DFT results

Formula; Space group; System; Method; Remark; Result; lab value
amorphous Si3N4 with one added Zn atom; -; charge state q = 0, lowest-energy site per supercell, averaged over supercells; DD-PBE0 on r²SCAN geometries; "not checked against measurements; a learned potential made the glass; the guest binds to a flaw of the glass in some cells"; solution energy (against a free Zn atom) -0.45 eV; -
gas-phase reaction NH3 + cyclo[OSiH2OSiH2] → NH2SiH2OSiH2OH; -; "second reactant: a molecular model of a siloxane ring of two Si; surface modeled: silica"; transition-state theory with Eckart tunneling on PW6B95-D3(BJ)//ωB97X-D3(BJ); not checked against measurements; "log10 of the rate constant in cm³ molecule⁻¹ s⁻¹ (100 °C, high-pressure limit) -19.1; log10 of the rate constant in cm³ molecule⁻¹ s⁻¹ (200 °C, high-pressure limit) -17.8; log10 of the rate constant in cm³ molecule⁻¹ s⁻¹ (300 °C, high-pressure limit) -16.9; log10 of the rate constant in cm³ molecule⁻¹ s⁻¹ (400 °C, high-pressure limit) -16.2"; -
α-cristobalite SiO2(101) surface with a single-silanol density of 4.9 nm⁻²; -; "reaction O-SiH(NMe2)2* → O-SiH(NMeCH2)* + HNMe2 (hydrogen transfer between ligands; following O-H* + SiH(NMe2)3 → O-SiH(NMe2)2* + HNMe2; the grafted Si is bonded to one O of the surface), 1.63 nm² surface cell"; r²SCAN+rVV10; -; "H-N distance at the transition state (a bond that the reaction forms) 1.14 Å; Si-C distance at the transition state (a bond that the reaction forms) 2.22 Å; C-H distance at the transition state (a bond that the reaction breaks) 1.75 Å; Si-N distance at the transition state (a bond that the reaction breaks) 1.86 Å; lower bound on the transition state's imaginary frequency 728 cm-1"; -
gaseous Al(AsH3); -; name: (arsine)aluminium; PBE0-D3(BJ)//ωB97X-D3(BJ); not checked against measurements; "vertical ionization energy 5.65 eV; adiabatic ionization energy 5.55 eV; vertical electron affinity 0.47 eV; adiabatic electron affinity 0.63 eV; anion vertical detachment energy 0.71 eV"; -
gaseous BH(OMe); -; name: hydrido(methoxo)boron; ωB97X-D3(BJ); -; "zero-point energy 1.440 eV; lowest harmonic wavenumber 125 cm-1; highest harmonic wavenumber 3161 cm-1"; -
formation of H* and I* from HI* on the Ru/Si-terminated (110) slab of RuSi in its CsCl-type phase; -; -; rev-vdW-DF2; the saddle is mainly another motion than the bond's breaking; "I-H distance in the transition state (breaking bond) 1.67 Å; magnitude of the transition state's imaginary frequency (rigid slab) 57 cm-1; net Bader charge on the adsorbate in the transition state 0.11 e; zero-point correction to the forward barrier -0.02 eV"; -
gas-phase electron-impact dissociative ionization e + SnF(NH2) → SnF⁺ + NH2 + 2e; -; -; PBE0-D3(BJ)//ωB97X-D3(BJ); not checked against measurements; thermochemical threshold energy at 0 K 10.54 eV; -
oxidation of the Si–H bond in the silicon cluster model SiH(SiH3)2–H by HO2⁻ in aqueous solution; -; 1 further explicit water, etchant at 1 mol/L, multistep oxidation; PBE0-D3(BJ)/SMD//B3LYP-D4; "this method missed its lab check; the change with temperature is unreliable; with so few waters the separated reactants lie too high, so the etchant seems too reactive"; log10 of the Eyring rate per bond in s⁻¹ (80 °C, 1 mol/L of etchant) 3.4; -
ZrO2; Pca21; H on O's site, on the 4a site with 3 Zr + 1 O neighbours at a mean 2.23 Å; DD-RSH-CAM; this charge state isn't settled; "distance from the H atom to its nearest neighbour, Zr (charge -2) 2.01 Å; displacement of the H atom from the lattice site (charge -2) 0.43 Å; distance from the H atom to its nearest neighbour, Zr (charge -3) 2.00 Å; displacement of the H atom from the lattice site (charge -3) 0.44 Å"; -
low-density a-InGaZnO4 (ρ = 5.53 g/cm³); -; "Ga atom (bonded to 4 O; 3.21 Å from the defect) at interstitial H (charge +1; as a hydroxyl; nearest metals Zn at 2.5 Å, In at 2.6 Å, Zn at 2.6 Å, Ga at 2.7 Å and Zn at 2.9 Å)"; LAK on r²SCAN geometries; "such values missed their lab check; a learned potential made the glass; the structure isn't a minimum in HSE06; includes a lasting rearrangement of the glass"; quadrupole coupling C_Q of ⁷¹Ga 15.8 MHz; -
iron cluster (n = 4) on a monolayer MoS2 support; -; no chemical reaction with the support; rev-vdW-DF2; "the same calculation in r2SCAN+rVV10 missed its lab check; the flat form isn't level"; energy of the heaped or upright form less the flat-lying form -0.92 eV; -
vapor-phase SiF2 insertion into a bond of MoO2Cl2 producing MoO2(SiClF2)Cl; -; -; transition-state theory with Eckart tunneling on ωB97M-V//ωB97X-D3(BJ); "this method missed its lab check on rates; a lower saddle may exist; may be far slower at low pressure"; "log10 of the reaction probability per collision (100 °C, high-pressure limit) -6.3; log10 of the reaction probability per collision (200 °C, high-pressure limit) -6.1; log10 of the reaction probability per collision (300 °C, high-pressure limit) -6.0; log10 of the reaction probability per collision (400 °C, high-pressure limit) -5.9"; -
brookite titania; -; -; r²SCAN+rVV10//rev-vdW-DF2; not checked against measurements; formation energy -3.39 eV/atom; formation enthalpy = -941.8 kJ/mol (brookite, 298 K)
Σ17(334)[1-10] symmetric tilt grain boundary of fcc iridium; -; -; PBEsol; not checked against measurements; work of separation 4.35 J/m²; -
Si0.5Ge0.5(100)-(2×1) with the dangling bond of each dimer atom saturated by one Cl; -; B2H6 adsorbed, 1.22 nm² supercell; rev-vdW-DF2//r²SCAN+rVV10; "not checked against measurements; one random arrangement of the alloy"; molecular adsorption energy (negative if bound) -0.18 eV; -
(001) Rh2Si surface; Pnma; outer planes as cut: Si/Rh/Rh/Si at depths of 0.0/0.7/1.5/2.1 Å, axes: 5.5 × 3.9 × 7.4 Å; rev-vdW-DF2; not checked against measurements; "surface energy (at mid-range chemical potentials) 2.58 J/m2; surface energy (Si-poor limit) 2.76 J/m2; surface energy (Si-rich limit) 2.40 J/m2"; -